[GGA-PBEsol] Ni2B (I4/mcm), under uniaxial strain of -1.2% in the [001] direction: calculated band gap = 0.00 eV; vs observed: unstrained Ni2B (I4/mcm): band gap = 0 eV (metallic, no gap)
[HISS] Cd2AsBr (I-42d): calculated band gap = 1.70 eV
[HSE06 hybrid DFT] SrCO3 (R3m), -0.75% uniaxial strain along [0001]: calculated band gap = 6.30 eV
[DD-RSH-CAM] Ir2SbAsSe2 (P21): calculated band gap = 1.63 eV
[HSE06 hybrid DFT] AgYBaTe3 (Cmcm): calculated band gap = 1.41 eV
[r2SCAN meta-GGA] AlGaScN3 (Imm2), under uniaxial strain of +1.5% in the [010] direction: calculated band gap = 2.11 eV
[evGW0@r²SCAN] LiFeF6 (R-3): calculated band gap = 6.49 eV
[MN15-L] In3PAsSb (C222): calculated band gap = 0.16 eV